Simulation summary

LaNb2Ge2 (space group I4/mmm), (001) surface by r2SCAN => γ_surf 1.6 J/m²